According to G0W0@ωB97X-D3(BJ)//ωB97X-D3(BJ), gaseous Te2 (name: ditellurium) (remark: not checked against measurements) has a negative of the energy of occupied level 1 relative to vacuum, counted from the highest, degenerate levels grouped of 8.1 eV, a negative of the energy of occupied level 2 relative to vacuum, counted from the highest, degenerate levels grouped of 9.1 eV, a negative of the energy of occupied level 3 relative to vacuum, counted from the highest, degenerate levels grouped of 10.4 eV, a negative of the energy of occupied level 4 relative to vacuum, counted from the highest, degenerate levels grouped of 10.5 eV, a negative of the energy of occupied level 5 relative to vacuum, counted from the highest, degenerate levels grouped of 11.0 eV and a negative of the energy of occupied level 6 relative to vacuum, counted from the highest, degenerate levels grouped of 16.4 eV.
At the rev-vdW-DF2 level, C2H2 adsorbed on silicon-terminated Mo3Si(110) after deposition of 17.7 at./nm² of silicon (surface cell area 1.35 nm²) (remark: the search may have missed a lower arrangement of the layer) shows a nearest surface Si distance from adsorbate C of 1.86 Å, an internal C-H bond length of the adsorbate of 1.10 Å and an intra-adsorbate C–C bond length of 1.35 Å.
At the DFT (LDA) level, sphalerite-structure GaN:(Mg,Sn) with 8.33 at.% Mg and 8.33 at.% Sn relative to all cations (zero external stress, random alloy modelled by one Ga40Mg4Sn4N48 SQS) (remark: not checked against measurements) shows a lattice parameter a of 4.509 Å.
At the rev-vdW-DF2//r²SCAN+rVV10 level, the reaction H2(g) + Cl* → H* + HCl(g) (exchange with a surface group; the molecule's H atom bonds to the surface group's Cl atom, and the rest of the molecule stays on the surface) at a surface Al atom on AlN(11-20), otherwise clean (a neighbouring N is H-terminated, 1.07 nm² supercell) (remark: not checked against measurements) shows a ΔE_ads of the pre-reaction complex (negative when bound) of -0.26 eV and an overall reaction energy ΔE (isolated reactants → isolated products) of 1.77 eV.
According to RPBE on r²SCAN geometries, the recoil ejection of NH3 from the surface of initially bare β-Si3N4(10-10), then modified (added HF: 6.8 per nm²) (kick to the intact NH3 along the outward normal, no covalent anchoring, N sitting 0.69 Å lower than the highest atom, cell area 1.32 nm², 0 K) (remark: not checked against measurements) has a frozen-geometry removal energy E_rem of neutral NH3 of 0.30 eV.
At the DD-PBE0 on r²SCAN geometries level, a-C:H (36% H) containing one added Mg atom (total charge 0, sample mean over the set of cells) (remark: not checked against measurements; the glass is a bond-switching model; a lower path may be missing; the glass settles at the lowest site, which raises the barrier) shows a barrier for 10 Å migration out of its deepest site of 2.19 eV.
At the hybrid DFT (HSE06) level, the (N_{O} + Zn_{Al}) complex in sapphire (Al2O3) (charge 0, spin 1, about C1 symmetry, nucleus: Al with 5 O at 1.84 to 1.97 Å and 1 N at 1.90 Å, 1.9 Å from the atom with the most spin) (remark: the isotropic part lacks core polarization) shows a principal ²⁷Al hyperfine coupling of smallest magnitude of -19.0 MHz, an aluminum-27 A-tensor principal value ranked second by magnitude of -22.5 MHz and a largest-magnitude principal value of the ²⁷Al hyperfine tensor of -22.6 MHz.
At the PBEsol on rescaled r²SCAN geometries level, a free-standing 0.46 nm thick (010) film of RhSi (space group Pnma) (at 300 K, for charge transport in the [100] direction in a slab of 3 atomic planes) (remark: not checked against measurements; functionals differ widely on its moments) shows a ballistic electrical conductance per unit transverse length of 3.03 G₀/nm, a ballistic Landauer conductance per cross-sectional area G/A of 0.509 ×10¹⁵ S/m², a conductance per unit cross section relative to bulk in the ballistic limit of 4.26 and a bulk-normalized conductivity (CRTA, same τ as bulk) of 5.96.
According to r²SCAN with HSE06 band edges, Cu_{i} in hafnon (HfSiO4) (remark: a lower state may be missing; the carriers may be the host's own) has a ZPL energy for hole capture by the -1 charge state of 5.15 eV, a dFC (hole capture, initial charge state -1) of 2.35 eV, an avg. phonon energy (h⁺ capture at q = -1) of 45 meV, a Huang–Rhys factor S (lower bound, hole capture, q = -1) of 52.8, a classical hole capture barrier (q = -1) of 0.83 eV and an emission linewidth at room temperature for hole capture by the -1 charge state of 0.91 eV.
At the DFT (r2SCAN) level, an O atom (neighbours Ga at 1.82 Å (which has 4 O), Zn at 2.08 Å (4 O), Zn at 2.09 Å (4 O), In at 2.26 Å (4 O); 2.1 Å from the defect) at an O vacancy (charge 0; the missing O was bonded to 1 In and 2 Ga; nearest metals In at 1.6 Å, Ga at 1.7 Å, Ga at 2.2 Å, Zn at 3.4 Å and Zn at 3.5 Å) in amorphous indium gallium zinc oxide with an atomic ratio of In:Ga:Zn = 2:1:1 (remark: not checked against measurements; a learned potential made the glass; with the core hole its sign may differ) shows an initial-state O 1s core-level binding energy shift relative to the O average in the defect-free film of 0.40 eV and an initial-state O 1s core-level binding energy shift relative to the same atom in the defect-free structure of 0.35 eV.
According to DFT (r2SCAN), La_{Hf} in Hf (space group P63/mmc) has a μ(La) of 0 μB, a trace of the relaxation volume tensor of 9.7 Å3 and a nearest La–Hf separation of 3.21 Å.
According to rev-vdW-DF2, the reaction cyclo[CCCHCHCHCH]* → cyclo[CCCCHCHCH]* + H* on Si-terminated tetragonal WSi2(112) precovered with 14.5 Si per nm² (surface cell area 1.24 nm²) (remark: not checked against measurements; the surface itself rearranges; an adsorbed state may be short-lived; the layer rearranges into a lower form than its reference; the search may have missed a lower arrangement of the layer) has a reaction energy with each species adsorbed separately of 0.31 eV.
According to r²SCAN on HSE06 geometries, Ir on Sn's site in rutile SnO2 (space group P42/mnm) (charge +1, spin 1, about D2h symmetry, nucleus: Sn with 6 O at 2.06 to 2.08 Å, 5.87 Å from the atom with the most spin, mean of 4 alike) (remark: the isotropic part lacks core polarization) has a ¹¹⁹Sn isotropic hyperfine parameter of 3.08 MHz and an anisotropic ¹¹⁹Sn hyperfine coupling constant b (A∥ = a + 2b) of -0.40 MHz.
At the optB88-vdW//rev-vdW-DF2 level, the reaction Ru(C6H6)(tmm)* → Ru(CH2C(CH)CH2)(C6H6)* + H* on Ru(0001) precovered with 3.1 tmm per nm² (1.59 nm² cell, tmm: trimethylenemethane) (remark: the same calculation in rev-vdW-DF2 missed its lab check on clean surfaces' barriers) shows an activation barrier relative to the adsorbed reactant of 2.27 eV and an Ea,app (from the gas-phase reactant) of 1.55 eV.
At the DFT-PBEsol level, Ti_{i} in cubic BN (charge state q = 0) (remark: from a small supercell, whose images affect the defect strongly) shows an interatomic distance r between Ti and its 4th–6th closest N atoms of 2.04 Å and a bond-stretching force constant k between Ti and its 4th through 6th closest N atoms of 12.7 eV/Å².
According to optB88-vdW on rev-vdW-DF2 geometries, an ordered monolayer of the carboxylic acid C12H24O3 (R-COOH → RCOO* + H*, R = 11-hydroxyundecyl, H* on a surface anion) on clean monoclinic ZrO2(-111) (surface density 2.25 molecules per nm², 1 in each cell) (remark: not checked against measurements) has a ΔE_rxn per molecule (vs uncoated surface + gas, negative if favourable) of -3.63 eV.
At the DFT (r2SCAN) level, dissolved Zr in WC (space group P-6m2) (element-rich limits at μi = μi(pure element) or where a vacancy formation energy reaches zero, other compounds neglected) (remark: this method missed its lab check; may not be converged with the cell's size; this route is in doubt) shows a W-rich equilibrium activation enthalpy of diffusion via V_W, with its most stable site as the zero of energy of 9.70 eV and an equilibrium activation energy Q for diffusion via W vacancies in the C-rich limit, measured from its lowest-energy site of 9.24 eV.
At the rev-vdW-DF2//r²SCAN+rVV10 level, GaEt3 adsorbed on bare MgO(100) (coverage 0.71 per nm², intact) (remark: not checked against measurements) shows a binding energy to the surface (negative if bound) of -1.12 eV.
At the DFT-PBEsol level, the band of the torsion of OH bonded to Ti (mixed with the bend of OH bonded to Ti; the higher in wavenumber of 2 such; one mode per cell) on anatase TiO2(001) surface carrying 4.7 terminal OH groups per nm² (cell area 1.3 nm²) (remark: not checked against measurements; the real surface's full reconstruction is left out) shows an IR intensity per cell with the field normal to the surface of 0.2 km/mol.
According to PBEsol (partly with r²SCAN force constants) + T-matrix and Boltzmann transport, P_{Al} in cubic AlSb (defect charge +1, spin moment 1 μB, 1×10²⁰ defects per cm³, phonon-electron scattering not included) (remark: the same calculation in r2SCAN missed its lab check on dopants that give free carriers; leaves out scattering by the defect's spin or reorientation; from a small supercell, whose images affect the defect strongly) has a lattice thermal conductivity κL at room temperature in the mass-only approximation for defect scattering of 40.6 W/(m K).
At the hybrid DFT (HSE06) level, an O atom (bonded to 2 Si at 1.61 to 1.65 Å with an angle of 138°; 3.3 Å from the defect's centre; 0.4 Å into the amorphous SiO2 from the interface) at a Si dangling bond (backed by three Si, a centre of the Pb family) (charge 0; spin moment 1 μB; 1.0 Å into the Si0.75Ge0.25 from the interface) in a stack of SiO2 on Si0.75Ge0.25(110) biaxially strained to the Si lattice constant (remark: one small model of the interface) shows a ground-state intrinsic atomic orbital charge q_IAO of O of -0.89 e.
According to RPBE//r²SCAN+rVV10, the etch step (*O)2SiF2 + Cl2(g) → (*O)SiClF2 + *OCl (Cl2 breaking the Si-O back bond; once the site has reacted with 1 HF) on amorphous SiO2 with 4.1 OH per nm² (at the Si that starts bonded to F at 1.57, F at 1.58, O at 1.60 and O at 1.61 Å, whose 1.60 Å bond breaks, 1.45 nm² cell) (remark: not checked against measurements; one patch of a glass that a learned potential made; one site of one small amorphous model; the surface is metastable, as it has a lower form) has a ΔE_ads prior to reaction (< 0 when bound) of 0.11 eV, a product energy relative to the separated reactants of 1.38 eV and a reaction energy from separated reactants to product at the most favorable site found of 1.28 eV.
At the LAK on r²SCAN geometries level, an In atom (bonded to 6 O; 2.51 Å from the defect) at interstitial H (charge -1; as a hydroxyl; nearest metals In at 2.5 Å, In at 2.5 Å, In at 2.6 Å, In at 2.8 Å and In at 3.2 Å) in amorphous In-Ga mixed oxide with a molar In-to-Ga ratio of 3:1 (remark: such values missed their lab check, which had only other elements; a learned potential made the glass; metals trap two of the electrons, and in HSE06 such forms are almost never as stable as charge +1; includes a lasting rearrangement of the glass) shows a C_Q (e²qQ/h) of ¹¹⁵In of 155 MHz.
At the DFT-PBEsol level, Bi-doped Σ9 (114)[1-10] symmetric tilt grain boundary in bcc Mo (one segregated atom for every 0.84 nm² of boundary) (remark: only its sign in r2SCAN was checked against measurements) shows a ΔW_sep per solute atom (Rice-Wang), solute at the most stable site of either fracture surface, negative for embrittlement of -2.76 eV.
According to BEEF-vdW on rev-vdW-DF2 geometries, an ordered monolayer of the phosphonic acid C6H2F5O3P (R-PO(OH)2 → RPO3H* + H*, R = pentafluorophenyl, H* on a surface anion) on clean monoclinic HfO2(001) (remark: not checked against measurements; the surface may rebuild to a lower form; a small difference, which magnifies errors; at one density or more, protons moved, so the layer isn't quite the equation's product; at one density or more, includes a rearrangement of the surface; at one density or more, the reference surface relaxed to a lower form) has a differential reaction energy per molecule from 1.90 to 2.53 molecules/nm² (negative = favorable) of -2.0 eV.
At the DFT (r2SCAN) level, a Ge dangling bond (backed by three Ge) with added OH near the interface of GeO2 on Ge(001) (1.5 Å into the Ge from interface 2) (remark: one site in one model; the site was built around H, so may be tight; a lower structure may be missing; not checked against measurements) shows a dissociation energy into the defect plus a free OH radical (positive if bound), charge 0 conserved of 3.74 eV, a binding energy relative to the gas-phase OH radical (positive when bound), Fermi energy at the VBM of Ge of 3.58 eV, a binding energy relative to an isolated OH radical (positive if bound), EF at the middle of the Ge gap of 3.45 eV and an Eb relative to an isolated OH radical (positive if bound), EF at the conduction-band minimum of Ge of 3.31 eV.
At the r²SCAN with semicore states level, a Ga atom (bonded to 4 O at 1.84 to 1.87 Å) in amorphous form of Ga2O3 (quenched, defect-free, sample ID 7) (remark: such values missed their lab check; a learned potential made the glass) shows a ⁷¹Ga quadrupole coupling C_Q (eQV_zz/h) of -13.0 MHz.
According to DFT (LDA), a parallel bilayer of CdCl2 on ZrSe2 midway between AbC AbC and AbC BcA stacking (atomic planes listed from the bottom, A/B/C for anions, layers strained to share one in-plane unit cell) (remark: not checked against measurements) has a total energy referenced to the AbC AbC stacking order of 19.50 meV per unit cell, an interlayer distance between facing atomic planes of 3.049 Å and a potential step ΔV (upper minus lower vacuum) of 80.3 mV.
At the DFT-PBEsol level, polar orthorhombic (Pca21) Hf0.5Zr0.5O2 with Sr on 3.12% of the cation sites, compensating vacancies on 1.56% of the O sites and uncompensated vacancies on 1.56% of the O sites (stress-free, one quasi-random Zr16Hf15SrO62 cell, uniform polarization reversal with oxygen crossing the cation planes, through Pbcm) (remark: not checked against measurements) shows a switching barrier Eb of 143.7 meV per formula unit, a total energy change on polarization reversal with the dopant configuration frozen of 6.8 meV per formula unit and a Ps = ΔP/2 along the c axis of 65.7 μC cm⁻².
According to DFT (r2SCAN), GaSb (F-43m) with Ge replacing 3.12% of the Ga atoms (5.5×10²⁰ cm⁻³) (periodically repeated neutral impurity, at the pure host's r2SCAN+rVV10 lattice constants, SOC not included) (remark: the same calculation in HSE06 missed its lab check; the sampled k-points may miss some valleys) has an increase in the optical gap ΔEg,opt (undoped host, equal electron density in jellium) of 0.587 eV, an optical mass m_opt with the donors replaced by host atoms and jellium at the same free-electron count of 0.170 m0 and an unscreened plasma frequency of the undoped host with the same number of electrons in a jellium background of 2.11 eV.
At the optB88-vdW//rev-vdW-DF2 level, RhCp(CO)2 adsorbed on Rh(211) precovered with 7.3 CO per nm² (surface cell area 1.78 nm²) (remark: the same calculation in rev-vdW-DF2 missed its lab check on clean surfaces) shows a ΔE_ads (negative for stable adsorption) of -3.41 eV.
At the RPBE on r²SCAN geometries level, Os_{i} in NbB2 (space group P6/mmm) (remark: not checked against measurements; it pushes an atom of B off its site) shows a dissolution energy of Os, referenced to bulk Os of 7.20 eV.